{"formula": "GaNb4C2", "sg": "P63/mmc", "case": "(20-23) surface", "xc": "DFT (r2SCAN)", "γ_surf [J m-2]": 2.58}
{"formula": "Ba3Bi2O6", "sg": "I4/mmm", "case": "(101) surface", "xc": "DFT (r2SCAN)", "valence band maximum below the vacuum level [eV]": 2.94}
{"formula": "AlMn8", "sg": "Fmmm", "xc": "DFT (r2SCAN)", "elastic shear modulus [GPa]": 59, "elastic modulus [GPa]": 143}
{"formula": "MgSrF4", "sg": "Cmc21", "xc": "AFQMC on cohesion (with the RPA's size correction)", "E_coh (AFQMC) [eV per atom]": 5.133, "fraction of the cohesive energy due to electron correlation [%]": 23}
{"formula": "Be2CaN2", "sg": "I4/mcm", "case": "(001) surface", "xc": "DFT (r2SCAN)", "valence band maximum below the vacuum level [eV]": 2.01}
{"formula": "TbRbO2", "sg": "R-3m", "xc": "hybrid DFT (HSE06)", "remark": "4f levels left out", "theoretical smallest direct gap [eV]": 5.21, "theoretical E_g (with SOC) [eV]": 5.00}
{"formula": "VNbO4", "sg": "Pbcn", "xc": "hybrid DFT (HSE06)", "theoretical smallest direct gap [eV]": 2.09}
{"formula": "ZrTe", "sg": "P-6m2", "xc": "the RPA on formation and cohesion (on r2SCAN's orbitals)", "remark": "from hcp Zr", "formation energy in the random phase approximation [eV per atom]": -1.06}
{"formula": "RuFeNd", "sg": "Imma", "case": "(011) surface", "xc": "DFT (r2SCAN)", "E_vac − E_F [eV]": 2.86}
{"formula": "ZrNa2Ge2O7", "sg": "P-1", "xc": "DFT (r2SCAN)", "elastic modulus [GPa]": 98}
{"formula": "NaMgF3", "sg": "Cmcm", "xc": "hybrid DFT (HSE06)", "theoretical smallest direct gap [eV]": 9.26}
{"formula": "two-layer pseudowollastonite (CaSiO3)", "sg": "C2/c", "xc": "diffusion Monte Carlo on cohesion (with LDA's fixed nodes, against r2SCAN)", "DMC correction to the cohesive energy [eV per atom]": -0.02}